* AsP2O7 (P1): DFT-r2SCAN (remark: signs depend on the cell's orientation) second-harmonic coefficient (d22) 0.75 pm/V, second-harmonic coefficient (d14) 0.68 pm/V, second-harmonic coefficient (d33) 0.55 pm/V, second-harmonic coefficient (d32) -0.44 pm/V
* Nb2PdSe2S4 (C2/m), at a temperature of 600 K: r²SCAN+rVV10 median speed (heat carriers along the best direction) 2.6 km/s, median lifetime (heat carriers along the best direction) 8.6 ps
* molybdenite (molybdenum disulfide) (P63/mmc): r²SCAN with spin–orbit coupling (remark: The undoped crystal's own electrons and holes change the coefficient by 10 μV/K or more up to 10¹⁸ per cm³ at 900 K, and the second set's often at heavier doping and lower temperature too. Those values hang on the gap, and on giving electrons and holes the same relaxation time. r2SCAN usually makes a gap too narrow. HSE06 gives these bands a gap of 1.42 eV) undoped Seebeck coefficient with scattering by density of states (600 K) 724 μV/K, undoped Seebeck coefficient with scattering by density of states (900 K) 514 μV/K
* SrHfGeO5 (C2/c), electrons: HSE06 with spin–orbit coupling Seebeck coefficient at 300 K (doping 1e+18 per cm³) -387 μV/K, Seebeck coefficient at 300 K (doping 1e+19 per cm³) -198 μV/K, Seebeck coefficient at 300 K (doping 1e+20 per cm³) -61 μV/K
* MgAl2Te2Se2 (C2): r²SCAN+rVV10 and r²SCAN elastic constant (C46) -0.3 GPa
* Ca3Hf2ZrN6 (C2/m): DFT-r2SCAN formation energy -1.80 eV per atom
* Mg2Nb2O7 (C2/m), electrons: HSE06 with spin–orbit coupling Seebeck coefficient at 900 K (doping 1e+18 per cm³) -749 μV/K, Seebeck coefficient at 900 K (doping 1e+19 per cm³) -550 μV/K, Seebeck coefficient at 900 K (doping 1e+20 per cm³) -353 μV/K, Seebeck coefficient at 900 K (doping 1e+21 per cm³) -166 μV/K
* Al2GeS (I-42d), electrons: r²SCAN with spin–orbit coupling highest power factor over relaxation time (300 K) 5.3 ×10¹⁰ W/(m K² s), highest power factor over relaxation time (600 K) 18 ×10¹⁰ W/(m K² s), highest power factor over relaxation time (900 K) 35 ×10¹⁰ W/(m K² s)